Simulation summary

| Compound | Functional | Remark | Result |
|---|---|---|---|
| amorphous Si0.57B0.31Al0.12O0.6N0.79 | r2SCAN+rVV10 | a learned potential made the glass | harmonic heat capacity (100 K) 0.203 J/(g K); harmonic heat capacity (150 K) 0.361 J/(g K); harmonic heat capacity (200 K) 0.506 J/(g K); harmonic heat capacity (250 K) 0.634 J/(g K); harmonic heat capacity (300 K) 0.745 J/(g K); harmonic heat capacity (400 K) 0.916 J/(g K) |
| amorphous La2O3-TiO2-Y2O3 (molar ratio 61.7:26.1:12.2) | r2SCAN+rVV10 | a learned potential made the glass | harmonic heat capacity (500 K) 0.416 J/(g K); harmonic heat capacity (600 K) 0.425 J/(g K) |
| amorphous Se55Ge31As14 | r2SCAN+rVV10 | a learned potential made the glass | harmonic heat capacity (100 K) 0.219 J/(g K); harmonic heat capacity (150 K) 0.266 J/(g K); harmonic heat capacity (200 K) 0.289 J/(g K); harmonic heat capacity (250 K) 0.301 J/(g K); harmonic heat capacity (300 K) 0.308 J/(g K); harmonic heat capacity (400 K) 0.316 J/(g K) |
| Ti60Zr40 glass | r²SCAN | a learned potential made the glass; some cells are partly ordered | harmonic heat capacity (100 K) 0.246 J/(g K); harmonic heat capacity (150 K) 0.308 J/(g K); harmonic heat capacity (200 K) 0.337 J/(g K); harmonic heat capacity (250 K) 0.352 J/(g K); harmonic heat capacity (300 K) 0.361 J/(g K); harmonic heat capacity (400 K) 0.370 J/(g K) |
| amorphous Al0.95Si0.05O1.05N0.31 | r2SCAN+rVV10 | a learned potential made the glass | harmonic heat capacity (100 K) 0.212 J/(g K); harmonic heat capacity (150 K) 0.384 J/(g K); harmonic heat capacity (200 K) 0.540 J/(g K); harmonic heat capacity (250 K) 0.670 J/(g K); harmonic heat capacity (300 K) 0.774 J/(g K); harmonic heat capacity (400 K) 0.920 J/(g K) |
| amorphous ZnO-In2O3-SnO2 (22.7 mol% In2O3 and 9.8 mol% SnO2, balance ZnO) | r2SCAN+rVV10 | a learned potential made the glass | harmonic heat capacity (500 K) 0.478 J/(g K); harmonic heat capacity (600 K) 0.491 J/(g K) |
| Ni20W80 glass | r²SCAN | a learned potential made the glass; some cells are partly ordered | harmonic heat capacity (500 K) 0.154 J/(g K); harmonic heat capacity (600 K) 0.155 J/(g K) |
| amorphous Ge11Te89 | r2SCAN+rVV10 | a learned potential made the glass | harmonic heat capacity (100 K) 0.172 J/(g K); harmonic heat capacity (150 K) 0.189 J/(g K); harmonic heat capacity (200 K) 0.195 J/(g K); harmonic heat capacity (250 K) 0.199 J/(g K); harmonic heat capacity (300 K) 0.201 J/(g K); harmonic heat capacity (400 K) 0.202 J/(g K) |
| Cu66Ni19P15 glass | r²SCAN | a learned potential made the glass | harmonic heat capacity (500 K) 0.420 J/(g K); harmonic heat capacity (600 K) 0.424 J/(g K) |
| amorphous ZnO-GeO2-In2O3 (molar ratio 64.6:31.2:4.2) | r2SCAN+rVV10 | a learned potential made the glass | harmonic heat capacity (500 K) 0.562 J/(g K); harmonic heat capacity (600 K) 0.580 J/(g K) |
| Zr79B13Si8 glass | r²SCAN | a learned potential made the glass | harmonic heat capacity (500 K) 0.318 J/(g K); harmonic heat capacity (600 K) 0.321 J/(g K) |
| amorphous Si89B11 oxynitride with 62% N | r2SCAN+rVV10 | a learned potential made the glass | harmonic heat capacity (100 K) 0.184 J/(g K); harmonic heat capacity (150 K) 0.337 J/(g K); harmonic heat capacity (200 K) 0.478 J/(g K); harmonic heat capacity (250 K) 0.603 J/(g K); harmonic heat capacity (300 K) 0.709 J/(g K); harmonic heat capacity (400 K) 0.872 J/(g K) |
| amorphous Sb52Te36Sn12 | r2SCAN+rVV10 | a learned potential made the glass | harmonic heat capacity (500 K) 0.201 J/(g K); harmonic heat capacity (600 K) 0.201 J/(g K) |
| Mo60Y24Ti16 glass | r²SCAN | a learned potential made the glass | harmonic heat capacity (100 K) 0.196 J/(g K); harmonic heat capacity (150 K) 0.239 J/(g K); harmonic heat capacity (200 K) 0.259 J/(g K); harmonic heat capacity (250 K) 0.269 J/(g K); harmonic heat capacity (300 K) 0.274 J/(g K); harmonic heat capacity (400 K) 0.280 J/(g K) |
| amorphous Ta2O5-Bi2O3 (molar ratio 61:39) | r2SCAN+rVV10 | a learned potential made the glass | harmonic heat capacity (500 K) 0.308 J/(g K); harmonic heat capacity (600 K) 0.318 J/(g K) |
| Fe67Zr15Si12Cu6 glass | r²SCAN | a learned potential made the glass; some cells are partly ordered | harmonic heat capacity (500 K) 0.415 J/(g K); harmonic heat capacity (600 K) 0.419 J/(g K) |
| amorphous Si0.58La0.25Al0.17O0.8N0.66 | r2SCAN+rVV10 | a learned potential made the glass | harmonic heat capacity (500 K) 0.648 J/(g K); harmonic heat capacity (600 K) 0.685 J/(g K) |
| amorphous Al2O3-BaO (molar ratio 36.1:63.9) | r2SCAN+rVV10 | a learned potential made the glass | harmonic heat capacity (100 K) 0.204 J/(g K); harmonic heat capacity (150 K) 0.282 J/(g K); harmonic heat capacity (200 K) 0.343 J/(g K); harmonic heat capacity (250 K) 0.390 J/(g K); harmonic heat capacity (300 K) 0.426 J/(g K); harmonic heat capacity (400 K) 0.474 J/(g K) |
| amorphous Si53Al47 oxynitride with 25% N | r2SCAN+rVV10 | a learned potential made the glass | harmonic heat capacity (500 K) 0.986 J/(g K); harmonic heat capacity (600 K) 1.05 J/(g K) |
| amorphous Ge39Te32Se29 | r2SCAN+rVV10 | a learned potential made the glass | harmonic heat capacity (500 K) 0.267 J/(g K); harmonic heat capacity (600 K) 0.268 J/(g K) |
| amorphous Te69As31 | r2SCAN+rVV10 | a learned potential made the glass | harmonic heat capacity (100 K) 0.181 J/(g K); harmonic heat capacity (150 K) 0.202 J/(g K); harmonic heat capacity (200 K) 0.211 J/(g K); harmonic heat capacity (250 K) 0.215 J/(g K); harmonic heat capacity (300 K) 0.218 J/(g K); harmonic heat capacity (400 K) 0.221 J/(g K) |
| amorphous Fe71Zr14Co9Si6 | r²SCAN | a learned potential made the glass; some cells are partly ordered | harmonic heat capacity (500 K) 0.407 J/(g K); harmonic heat capacity (600 K) 0.411 J/(g K) |
| amorphous Nb2O5-Ta2O5-TiO2-TeO2 (molar ratio 38.6:12.9:18.2:30.3) | r2SCAN+rVV10 | a learned potential made the glass | harmonic heat capacity (500 K) 0.500 J/(g K); harmonic heat capacity (600 K) 0.518 J/(g K) |
| Fe67Co18B8P7 glass | r²SCAN | a learned potential made the glass | harmonic heat capacity (100 K) 0.243 J/(g K); harmonic heat capacity (150 K) 0.335 J/(g K); harmonic heat capacity (200 K) 0.386 J/(g K); harmonic heat capacity (250 K) 0.417 J/(g K); harmonic heat capacity (300 K) 0.436 J/(g K); harmonic heat capacity (400 K) 0.458 J/(g K) |
| amorphous Se42Sb25Si20Ge13 | r2SCAN+rVV10 | a learned potential made the glass | harmonic heat capacity (500 K) 0.307 J/(g K); harmonic heat capacity (600 K) 0.310 J/(g K) |
| amorphous C65H21Si14 (density 1.864 g/cm³) | r2SCAN+rVV10 | a learned potential made the glass | harmonic heat capacity (100 K) 0.223 J/(g K); harmonic heat capacity (150 K) 0.392 J/(g K); harmonic heat capacity (200 K) 0.559 J/(g K); harmonic heat capacity (250 K) 0.717 J/(g K); harmonic heat capacity (300 K) 0.863 J/(g K); harmonic heat capacity (400 K) 1.11 J/(g K) |
| amorphous Si59Sr24B17 oxynitride with 54% N | r2SCAN+rVV10 | a learned potential made the glass | harmonic heat capacity (100 K) 0.220 J/(g K); harmonic heat capacity (150 K) 0.337 J/(g K); harmonic heat capacity (200 K) 0.437 J/(g K); harmonic heat capacity (250 K) 0.523 J/(g K); harmonic heat capacity (300 K) 0.595 J/(g K); harmonic heat capacity (400 K) 0.702 J/(g K) |
| amorphous Si0.83Al0.17O1.77N0.09 | r2SCAN+rVV10 | a learned potential made the glass | harmonic heat capacity (100 K) 0.252 J/(g K); harmonic heat capacity (150 K) 0.406 J/(g K); harmonic heat capacity (200 K) 0.537 J/(g K); harmonic heat capacity (250 K) 0.647 J/(g K); harmonic heat capacity (300 K) 0.740 J/(g K); harmonic heat capacity (400 K) 0.881 J/(g K) |
| amorphous Al51Mg29Y20 oxynitride with 23% N | r2SCAN+rVV10 | a learned potential made the glass | harmonic heat capacity (100 K) 0.221 J/(g K); harmonic heat capacity (150 K) 0.370 J/(g K); harmonic heat capacity (200 K) 0.495 J/(g K); harmonic heat capacity (250 K) 0.593 J/(g K); harmonic heat capacity (300 K) 0.668 J/(g K); harmonic heat capacity (400 K) 0.768 J/(g K) |
| Fe63P15Ta14Nb8 glass | r²SCAN | a learned potential made the glass | harmonic heat capacity (100 K) 0.188 J/(g K); harmonic heat capacity (150 K) 0.250 J/(g K); harmonic heat capacity (200 K) 0.282 J/(g K); harmonic heat capacity (250 K) 0.301 J/(g K); harmonic heat capacity (300 K) 0.312 J/(g K); harmonic heat capacity (400 K) 0.324 J/(g K) |
| Fe81B14Co5 glass | r²SCAN | a learned potential made the glass | harmonic heat capacity (100 K) 0.234 J/(g K); harmonic heat capacity (150 K) 0.330 J/(g K); harmonic heat capacity (200 K) 0.385 J/(g K); harmonic heat capacity (250 K) 0.419 J/(g K); harmonic heat capacity (300 K) 0.441 J/(g K); harmonic heat capacity (400 K) 0.465 J/(g K) |
| Co40Fe29B26Ta5 glass | r²SCAN | a learned potential made the glass | harmonic heat capacity (100 K) 0.203 J/(g K); harmonic heat capacity (150 K) 0.292 J/(g K); harmonic heat capacity (200 K) 0.347 J/(g K); harmonic heat capacity (250 K) 0.384 J/(g K); harmonic heat capacity (300 K) 0.408 J/(g K); harmonic heat capacity (400 K) 0.436 J/(g K) |